Calculated properties

Fe7Ga [I4/mmm]; r²SCAN; lowest optical phonon at the zone centre (negative if imaginary): 148.6 cm⁻¹
TaRhCu<sub>4</sub> [F-43m]; HSE06; lowest optical phonon at the zone centre (negative if imaginary): 87.58 cm⁻¹
Au<sub>2</sub>CuPbS<sub>4</sub> [I-42m]; PBEsol; lowest optical phonon at the zone centre (negative if imaginary): 34.90 cm⁻¹
Cd<sub>2</sub>NiO<sub>3</sub> [P-3m1]; SevenNet-l3i5 (machine-learned potential); lowest optical phonon at the zone centre (negative if imaginary): 84.47 cm⁻¹
TaRh [Pnma]; PBEsol; lowest optical phonon at the zone centre (negative if imaginary): -47.19 cm⁻¹
KMg4Bi3 [P4/mmm]; PET-OMat-S (machine-learned potential); lowest optical phonon at the zone centre (negative if imaginary): 37.62 cm⁻¹
V3Nb7 [C2/m]; SevenNet-l3i5 (machine-learned potential); lowest optical phonon at the zone centre (negative if imaginary): 58.48 cm⁻¹
UIr<sub>3</sub>B<sub>2</sub> [P6/mmm], under uniaxial strain of +1.5% in the [0001] direction; r²SCAN (remark: doubtful); lowest optical phonon at the zone centre (negative if imaginary): 56.27 cm⁻¹
SbAl3N2P2 [P3m1]; PET-OMat-S (machine-learned potential); lowest optical phonon at the zone centre (negative if imaginary): 35.76 cm⁻¹
Cr<sub>2</sub>MoZn<sub>12</sub> [I4/m]; PET-OMat-S (machine-learned potential); lowest optical phonon at the zone centre (negative if imaginary): 68.78 cm⁻¹
LaSrO2Br [I4mm]; PBEsol; lowest optical phonon at the zone centre (negative if imaginary): 26.31 cm⁻¹
Tl<sub>5</sub>CuO<sub>2</sub>Te [P4/mmm]; PBEsol; lowest optical phonon at the zone centre (negative if imaginary): -137.8 cm⁻¹
C8H10N2O3 [Cc], at 8 GPa; rVV10 (remark: doubtful: the cell isn't fully relaxed); lowest optical phonon at the zone centre (negative if imaginary): 82.30 cm⁻¹
Zr<sub>2</sub>N<sub>2</sub>Te [Immm]; PET-OMAD-S (machine-learned potential); lowest optical phonon at the zone centre (negative if imaginary): 32.29 cm⁻¹
TiIrCu<sub>4</sub> [F-43m]; HSE06; lowest optical phonon at the zone centre (negative if imaginary): 82.21 cm⁻¹
TaV<sub>7</sub> [I4/mmm]; HSE06; lowest optical phonon at the zone centre (negative if imaginary): 88.57 cm⁻¹